Simulation summary

compound	system	method	remark	result
amorphous In-Zn oxide (In:Zn = 1:1)	Zn atom (bonded to 5 O at 1.95 to 2.16 Å), defect-free, quenched sample 3	LAK on r2SCAN geometries	such values missed their lab check; a learned potential made the glass	⁶⁷Zn quadrupole coupling constant (C_Q) 12.7 MHz
Ta(CH3)Cl adsorbed on Si-terminated TaSi2(10-12)	-	rev-vdW-DF2	-	q$_{Bader}$(ads) 0.31 e; adsorption-induced work function change at a coverage of one adsorbate per 1.53 nm² -0.10 eV; largest harmonic frequency of the adsorbed species 2988 cm^-1
gas-phase dissociation Mo(tBu)F5 → MoF5 + tBu	-	B2GP-PLYP-D3(BJ)//ωB97X-D3(BJ)	not checked against measurements	bond cleavage energy at 0 K 1.08 eV
bare monoclinic ZrO$_{2}$($\bar{1}$11) substrate	ordered monolayer of the thiol C4H10S (R-SH → RS* + H*, R = butyl, H* on a surface anion), molecular coverage 4.51 nm⁻², 2 per periodic cell	r2SCAN+rVV10 on rev-vdW-DF2 geometries	this kind of calculation missed its lab check; such changes were mostly too negative; protons moved, so the layer isn't quite the equation's product	ΔWF upon coating (vacuum-level offset, band bending not included) -0.75 eV
gaseous Ir(OAc)3	name: tris(acetato)iridium	ωB97M-V without VV10//ωB97X-D3(BJ)	not checked against measurements	isotropic static electronic polarizability 18.9 Å³
zinc-blende BN	C replacing B (C$_{\mathrm{B}}$), +1 charge state, 1 × 10²⁰ defects per cm³, excluding phonon scattering by free carriers	r2SCAN + T-matrix and Boltzmann transport	this method missed its lab check on dopants that give free carriers; the defect's scattering is probably a little low	mean phonon-defect scattering rate τ⁻¹ at a frequency of 3 THz 0.0038 ns⁻¹; mean phonon-defect scattering rate τ⁻¹ at a frequency of 4 THz 0.014 ns⁻¹; mean phonon-defect scattering rate τ⁻¹ at a frequency of 6 THz 0.083 ns⁻¹; mean phonon-defect scattering rate τ⁻¹ at a frequency of 8 THz 0.29 ns⁻¹; mean phonon-defect scattering rate τ⁻¹ at a frequency of 12 THz 1.7 ns⁻¹; mean phonon-defect scattering rate τ⁻¹ at a frequency of 16 THz 6.4 ns⁻¹
bare Ir(111)	O atom (bonded to C) of intact adsorbed CoCp(CO)2, coverage 0.98 per nm²	r2SCAN+rVV10	partly dissociated, with a bond stretched by over 18%; at best metastable, as a reacted form is lower	d_O-C 1.17 Å; z − z(top heavy atom of the adsorbate-free surface) 2.9 Å
HfO$_{2}$ (Pca2₁) doped with Sn at 3.12% of the cation sublattice	stress-free, one Hf$_{31}$SnO$_{64}$ SQS, most favourable unconstrained ferroelectric reversal path identified in a cell of 32 f.u.	DFT (PBEsol)	not checked against measurements	ferroelectric switching barrier 59.6 meV per formula unit